formula & system & functional & remark & O 1s core-level binding energy (CLBE, from the surface's pre-adsorption vacuum level, aligned to one measured peak) [eV] & ΔE$_{B}$(O 1s) relative to the substrate line [eV] & O 1s core-level shift excluding final-state screening, relative to the same line of the substrate [eV] & O 1s core-level shift from the substrate line (final-state part only) [eV] \\
\hline
α-cristobalite SiO2(101) with 4.9 single silanols per nm² & surface O atom (bonded to Si, and to Si of the adsorbate; level with the adsorbate-free surface's top heavy atom) beside the adsorbed product of the step O-SiH2(NHtBu)* + O3 → O-SiH(NHtBu)(OOOH)* (earlier: SiH2(NHtBu)2 binds at O-H and loses NHtBu as tBuNH2), coverage 0.61 per nm² & r²SCAN ΔSCF on r²SCAN+rVV10 geometries & its lab check passed, but had no case like this; the product may have lower forms & 538.04 & 0.07 & 0.04 & 0.03 \\